Q: What does HSE06 give for ScInO3 (P2/m)?
A: The computed lowest direct bandgap is 3.095 eV.

Q: What does HSE06 give for Ca6TaSO7 (F-43m) (remark: doubtful: it includes the strain energy of another functional's geometry)?
A: The formation energy from the elements is -2.72 eV per atom.

Q: What does optB86b-vdW give for Al2Pd4Mg3 (P-3m1) (lattice fixed to that of Mg3Pd4Hg2) (remark: doubtful)?
A: The electronic DOS in a window of about ±0.2 eV centered on the Fermi energy is 0.378 states/eV per atom.

Q: What does r2SCAN give for CuIrO4 (I4_1md) (remark: without LO-TO splitting)?
A: The ω_max(Γ) is 764 cm-1.

Q: What does HSE06 give for Fe2MgB2 (I4/mmm)?
A: The electronic DOS in a window of about ±0.4 eV centered on the Fermi energy is 0.198 states/eV per atom and the highest spin moment of any atom is 2.026 Bohr magnetons.

Q: What does PBEsol give for Mo3V3Si2 (R32) (sheared by +5.4% between the [1-100] and [0001] axes)?
A: The electronic DOS in a window of about ±0.2 eV centered on the Fermi energy is 0.401 states/eV per atom, the elastic strain energy is 17.66 meV atom⁻¹ and the shear stress component is 7.883 GPa.

Task: estimate the r2SCAN result for niccolite (NiAs) (under biaxial strain of +2.25% in the (0001) plane, other dimensions fixed).
Answer: lowest q = 0 optical phonon frequency ν_opt (minus sign if imaginary) 84.41 cm-1

Task: estimate the PBEsol result for MnN (I4/mmm) (-1% biaxial strain in the (100) plane).
Answer: magnetic moment 0.00 μ_B/atom